| formula | space group | functional | result |
|---|---|---|---|
| BaCaZr2O6 | Amm2 | PBEsol | calculated minimum direct band gap 3.657 eV |
| rhombohedral LaNa$_{3}$S$_{3}$ | R-3 | r2SCANh | calculated minimum direct band gap 4.247 eV; median optical transition energy E$_{med}$ 7.004 eV |